Relaxed structures from a DFT study of the reaction AlMe3 → AlMe2* + Me* (dissociative adsorption) on bare Cu2O(111)

They can include metastable forms, forms that only their symmetry keeps from distorting, and reference structures, such as a clean host or a free molecule. Many lattices were held, and may come from another functional. Learned potentials proposed many of the starting structures, and made any amorphous part.

A slab (64 Cu and 32 O atoms), relaxed in r2SCAN+rVV10 with the first 48 atoms held:
96
Lattice="11.9648 0 0 -5.9824 10.3618 0 0 0 25" pbc="T T F"
O 3.5 1.739 6
O 9.482 1.739 6
O 0.509 6.92 6
O 6.491 6.92 6
Cu -1.04 2.603 6.627
Cu 4.942 2.603 6.627
Cu -4.031 7.784 6.627
Cu 1.951 7.784 6.627
Cu 3.378 0.077 6.687
Cu 9.361 0.077 6.687
Cu 2.124 2.662 6.716
Cu 8.107 2.662 6.716
Cu 0.387 5.258 6.687
Cu 6.369 5.258 6.687
Cu -0.867 7.843 6.716
Cu 5.116 7.843 6.716
O 0.505 3.472 7.111
O 6.487 3.472 7.111
O -2.486 8.653 7.111
O 3.496 8.653 7.111
Cu -2.011 4.684 7.224
Cu 3.971 4.684 7.224
Cu -5.002 9.865 7.224
Cu 0.98 9.865 7.224
O -0.15 0.395 8.472
O 5.833 0.395 8.472
O -3.141 5.576 8.472
O 2.841 5.576 8.472
Cu 0.05 3.676 8.914
Cu 6.032 3.676 8.914
Cu -2.941 8.857 8.914
Cu 3.041 8.857 8.914
Cu 1.334 1.229 9.211
Cu 4.325 1.218 9.158
Cu 7.316 1.229 9.211
Cu 10.307 1.218 9.158
Cu -1.658 6.41 9.211
Cu 1.334 6.399 9.158
Cu 4.325 6.41 9.211
Cu 7.316 6.399 9.158
Cu 2.772 3.872 9.252
Cu 8.754 3.872 9.252
Cu -0.219 9.053 9.252
Cu 5.763 9.053 9.252
O 2.842 2.11 9.836
O 8.824 2.11 9.836
O -0.149 7.291 9.836
O 5.833 7.291 9.836
O 5.697 3.717 10.74
O -0.167 3.939 10.741
O -3.28 8.898 10.739
O 2.825 9.119 10.741
Cu -1.766 4.684 11.316
Cu 4.266 4.756 11.304
Cu -4.712 9.937 11.304
Cu 1.226 9.865 11.318
Cu 5.678 1.984 11.403
Cu 1.33 4.828 11.388
Cu -3.298 7.166 11.404
Cu -1.777 9.716 11.45
Cu 4.321 10.009 11.389
Cu -0.119 2.232 11.458
Cu 7.198 4.539 11.45
Cu 2.874 7.412 11.456
Cu 2.807 1.855 11.666
Cu 8.99 2.194 11.672
Cu 5.797 7.039 11.666
Cu 0.019 7.368 11.671
O 5.674 0.262 12.088
O -0.167 0.502 12.079
O 8.667 5.444 12.091
O 2.826 5.682 12.077
O 2.766 1.548 13.504
O 9.192 2.329 13.516
Cu 3.196 4.514 13.525
O 5.757 6.738 13.504
O 0.227 7.5 13.515
Cu 6.197 9.706 13.532
Cu 6.828 0.454 13.583
Cu -2.138 5.629 13.582
Cu 9.21 0.528 13.94
Cu 4.332 2.436 13.938
Cu 1.49 2.827 13.882
Cu 7.443 2.791 13.885
Cu -1.242 3.294 13.891
Cu 5.673 4.927 13.87
Cu 0.243 5.698 13.942
Cu 7.326 7.62 13.936
Cu -1.521 7.966 13.884
Cu 4.482 8.02 13.878
Cu 1.751 8.478 13.883
Cu -3.29 10.1 13.873
O 5.824 3.249 14.528
O 0.291 4.001 14.538
O -3.14 8.421 14.529
O 3.281 9.191 14.533

A slab (1 Al, 3 C, 64 Cu, 9 H and 32 O atoms), relaxed in r2SCAN+rVV10 with the first 48 atoms held:
109
Lattice="11.9648 0 0 -5.9824 10.3618 0 0 0 25" pbc="T T F"
O 3.5 1.739 6
O 9.482 1.739 6
O 0.509 6.92 6
O 6.491 6.92 6
Cu -1.04 2.603 6.627
Cu 4.942 2.603 6.627
Cu -4.031 7.784 6.627
Cu 1.951 7.784 6.627
Cu 3.378 0.077 6.687
Cu 9.361 0.077 6.687
Cu 2.124 2.662 6.716
Cu 8.107 2.662 6.716
Cu 0.387 5.258 6.687
Cu 6.369 5.258 6.687
Cu -0.867 7.843 6.716
Cu 5.116 7.843 6.716
O 0.505 3.472 7.111
O 6.487 3.472 7.111
O -2.486 8.653 7.111
O 3.496 8.653 7.111
Cu -2.011 4.684 7.224
Cu 3.971 4.684 7.224
Cu -5.002 9.865 7.224
Cu 0.98 9.865 7.224
O -0.15 0.395 8.472
O 5.833 0.395 8.472
O -3.141 5.576 8.472
O 2.841 5.576 8.472
Cu 0.05 3.676 8.914
Cu 6.032 3.676 8.914
Cu -2.941 8.857 8.914
Cu 3.041 8.857 8.914
Cu 1.334 1.229 9.211
Cu 4.325 1.218 9.158
Cu 7.316 1.229 9.211
Cu 10.307 1.218 9.158
Cu -1.658 6.41 9.211
Cu 1.334 6.399 9.158
Cu 4.325 6.41 9.211
Cu 7.316 6.399 9.158
Cu 2.772 3.872 9.252
Cu 8.754 3.872 9.252
Cu -0.219 9.053 9.252
Cu 5.763 9.053 9.252
O 2.842 2.11 9.836
O 8.824 2.11 9.836
O -0.149 7.291 9.836
O 5.833 7.291 9.836
O 5.707 3.786 10.733
O -0.248 3.873 10.728
O 2.735 8.918 10.735
O -3.199 9.104 10.754
Cu -3.258 7.187 11.07
Cu -1.565 10.054 11.208
Cu 7.211 4.697 11.309
Cu 4.218 9.904 11.278
Cu -4.767 10.001 11.312
Cu -1.728 4.758 11.395
Cu 2.755 7.208 11.446
Cu 5.774 2.104 11.494
Cu -0.231 2.172 11.48
Cu 4.236 4.633 11.461
Cu 1.256 4.68 11.457
Cu 1.29 9.785 11.501
Cu 8.834 1.859 11.667
Cu 2.73 2.051 11.684
Cu 5.843 7.074 11.699
Cu -0.448 7.418 11.688
O 11.682 0.414 12.046
O 8.694 5.588 11.99
O 2.761 5.502 12.133
O 5.847 0.39 12.183
Cu -2.992 8.845 12.679
Cu 5.469 9.451 13.37
O 8.927 1.531 13.496
O 2.602 2.032 13.532
Cu 8.464 4.485 13.518
O 5.925 6.699 13.546
O -0.66 7.502 13.578
Cu 1.083 3.071 13.742
Cu -0.533 5.629 13.717
Cu 1.192 7.946 13.706
Cu 10.232 2.804 13.797
Cu 2.982 10.082 13.845
Cu 4.297 2.726 13.864
Cu 5.502 0.017 13.977
Cu 7.39 2.411 13.996
Cu 5.991 4.891 13.97
Cu 2.904 5.217 13.996
Cu 4.311 7.504 13.993
Cu 2.644 0.309 14.128
Cu 7.264 7.811 14.119
O -0.42 3.924 14.275
O 2.803 8.389 14.427
O 5.897 3.194 14.589
O -3.183 8.823 14.587
Al -1.509 8.245 15.022
H 5.792 0.614 15.88
C 2.993 5.035 15.874
C -0.55 9.928 15.896
H 3.831 4.419 16.221
H 2.062 4.58 16.238
H -2.19 6.046 16.151
H 3.084 6.023 16.344
C -1.591 6.919 16.445
H 0.258 9.357 16.369
H -1.402 9.976 16.589
H -0.601 6.531 16.714
H -2.044 7.317 17.36

A slab (1 Al, 3 C, 64 Cu, 9 H and 32 O atoms), relaxed in r2SCAN+rVV10 with the first 48 atoms held:
109
Lattice="11.9648 0 0 -5.9824 10.3618 0 0 0 25" pbc="T T F"
O 3.5 1.739 6
O 9.482 1.739 6
O 0.509 6.92 6
O 6.491 6.92 6
Cu -1.04 2.603 6.627
Cu 4.942 2.603 6.627
Cu -4.031 7.784 6.627
Cu 1.951 7.784 6.627
Cu 3.378 0.077 6.687
Cu 9.361 0.077 6.687
Cu 2.124 2.662 6.716
Cu 8.107 2.662 6.716
Cu 0.387 5.258 6.687
Cu 6.369 5.258 6.687
Cu -0.867 7.843 6.716
Cu 5.116 7.843 6.716
O 0.505 3.472 7.111
O 6.487 3.472 7.111
O -2.486 8.653 7.111
O 3.496 8.653 7.111
Cu -2.011 4.684 7.224
Cu 3.971 4.684 7.224
Cu -5.002 9.865 7.224
Cu 0.98 9.865 7.224
O -0.15 0.395 8.472
O 5.833 0.395 8.472
O -3.141 5.576 8.472
O 2.841 5.576 8.472
Cu 0.05 3.676 8.914
Cu 6.032 3.676 8.914
Cu -2.941 8.857 8.914
Cu 3.041 8.857 8.914
Cu 1.334 1.229 9.211
Cu 4.325 1.218 9.158
Cu 7.316 1.229 9.211
Cu 10.307 1.218 9.158
Cu -1.658 6.41 9.211
Cu 1.334 6.399 9.158
Cu 4.325 6.41 9.211
Cu 7.316 6.399 9.158
Cu 2.772 3.872 9.252
Cu 8.754 3.872 9.252
Cu -0.219 9.053 9.252
Cu 5.763 9.053 9.252
O 2.842 2.11 9.836
O 8.824 2.11 9.836
O -0.149 7.291 9.836
O 5.833 7.291 9.836
O 5.706 3.785 10.733
O -0.249 3.867 10.729
O 2.735 8.921 10.734
O -3.2 9.106 10.753
Cu -3.258 7.191 11.07
Cu -1.566 10.052 11.207
Cu 7.209 4.697 11.308
Cu 4.22 9.902 11.279
Cu -4.767 9.998 11.315
Cu -1.728 4.758 11.39
Cu 2.752 7.211 11.442
Cu 5.773 2.103 11.495
Cu -0.229 2.166 11.481
Cu 4.234 4.633 11.46
Cu 1.254 4.676 11.454
Cu 1.287 9.785 11.499
Cu 8.842 1.854 11.668
Cu 2.732 2.051 11.685
Cu 5.847 7.077 11.7
Cu -0.454 7.418 11.688
O 8.694 5.59 11.983
O 11.684 0.41 12.052
O 2.757 5.503 12.126
O 5.845 0.388 12.183
Cu -2.991 8.846 12.681
Cu 5.47 9.44 13.37
O 8.941 1.516 13.495
O 2.611 2.035 13.534
Cu 8.488 4.477 13.508
O 5.93 6.7 13.547
O -0.669 7.498 13.578
Cu 1.088 3.071 13.743
Cu -0.545 5.624 13.719
Cu 1.183 7.94 13.701
Cu 10.242 2.793 13.8
Cu 2.987 10.066 13.843
Cu 4.309 2.731 13.862
Cu 5.497 0.019 13.977
Cu 7.408 2.405 13.989
Cu 6.011 4.889 13.959
Cu 2.932 5.202 13.981
Cu 4.31 7.496 13.992
Cu 2.654 0.311 14.129
Cu 7.27 7.811 14.121
O -0.415 3.92 14.276
O 2.796 8.372 14.423
O 5.915 3.192 14.577
O -3.181 8.825 14.591
Al -1.51 8.244 15.026
H 5.8 0.611 15.877
C 3.055 5.007 15.855
C -0.545 9.925 15.895
H 2.831 3.981 16.176
H -2.201 6.052 16.159
H 4.044 5.264 16.254
H 2.318 5.674 16.322
C -1.588 6.917 16.448
H 0.265 9.353 16.364
H -1.392 9.975 16.593
H -0.601 6.517 16.709
H -2.028 7.319 17.368

A slab (1 Al, 3 C, 64 Cu, 9 H and 32 O atoms), relaxed in r2SCAN+rVV10 with the first 48 atoms held:
109
Lattice="11.9648 0 0 -5.9824 10.3618 0 0 0 25" pbc="T T F"
O 3.5 1.739 6
O 9.482 1.739 6
O 0.509 6.92 6
O 6.491 6.92 6
Cu -1.04 2.603 6.627
Cu 4.942 2.603 6.627
Cu -4.031 7.784 6.627
Cu 1.951 7.784 6.627
Cu 3.378 0.077 6.687
Cu 9.361 0.077 6.687
Cu 2.124 2.662 6.716
Cu 8.107 2.662 6.716
Cu 0.387 5.258 6.687
Cu 6.369 5.258 6.687
Cu -0.867 7.843 6.716
Cu 5.116 7.843 6.716
O 0.505 3.472 7.111
O 6.487 3.472 7.111
O -2.486 8.653 7.111
O 3.496 8.653 7.111
Cu -2.011 4.684 7.224
Cu 3.971 4.684 7.224
Cu -5.002 9.865 7.224
Cu 0.98 9.865 7.224
O -0.15 0.395 8.472
O 5.833 0.395 8.472
O -3.141 5.576 8.472
O 2.842 5.576 8.472
Cu 0.05 3.676 8.914
Cu 6.032 3.676 8.914
Cu -2.941 8.857 8.914
Cu 3.041 8.857 8.914
Cu 1.334 1.229 9.211
Cu 4.325 1.218 9.158
Cu 7.316 1.229 9.211
Cu 10.308 1.218 9.158
Cu -1.658 6.41 9.211
Cu 1.334 6.399 9.158
Cu 4.325 6.41 9.211
Cu 7.316 6.399 9.158
Cu 2.772 3.872 9.252
Cu 8.754 3.872 9.252
Cu -0.219 9.053 9.252
Cu 5.763 9.053 9.252
O 2.842 2.11 9.836
O 8.824 2.11 9.836
O -0.149 7.291 9.836
O 5.833 7.291 9.836
O 5.713 3.758 10.739
O -0.129 3.904 10.745
O -3.341 8.894 10.71
O 2.731 9.098 10.73
Cu -4.711 10.029 11.225
Cu 4.279 4.776 11.319
Cu 5.658 2.023 11.385
Cu -0.145 2.186 11.445
Cu 7.225 4.578 11.419
Cu 1.34 4.823 11.414
Cu -3.264 7.162 11.373
Cu 2.804 7.397 11.449
Cu -1.867 9.731 11.442
Cu 1.158 9.866 11.361
Cu 4.237 9.927 11.417
Cu -1.648 4.686 11.454
Cu 2.797 1.893 11.679
Cu 8.903 2.128 11.672
Cu 5.843 7.009 11.701
Cu -0.255 7.389 11.671
O 5.58 0.296 12.033
O -0.235 0.432 12.067
O 8.734 5.434 12.057
O 2.838 5.683 12.093
Cu 6.342 8.996 13.148
O 2.763 1.606 13.525
O 9.028 2.164 13.516
Cu 3.163 4.475 13.515
O -0.345 7.553 13.514
O 5.827 6.789 13.618
Cu 6.541 0.459 13.651
Cu -0.11 5.735 13.748
Cu 4.258 7.88 13.74
Cu -2.132 8.004 13.68
Cu 1.404 2.852 13.843
Cu -1.375 3.148 13.761
Cu 5.632 4.907 13.794
Cu 1.287 8.383 13.805
Cu -3.557 10.18 13.837
Cu 8.95 0.331 13.876
Cu 7.339 2.741 13.94
Cu 8.609 5.418 13.905
Cu -0.277 0.783 13.967
Cu 4.323 2.44 14.013
O -3.894 8.382 14.196
O 0.118 4.042 14.295
O 2.915 8.942 14.342
O 5.773 3.292 14.633
Al 7.097 7.104 14.96
H -2.687 4.868 15.815
C 8.417 5.563 15.832
C -0.287 0.883 15.859
H 10.735 0.476 16.247
H -0.184 1.919 16.201
H 0.533 0.294 16.288
H 7.617 5.043 16.367
H -3.19 6.399 16.45
H 5.354 8.344 16.381
C 6.07 7.534 16.557
H 5.493 6.667 16.904
H 6.706 7.847 17.393
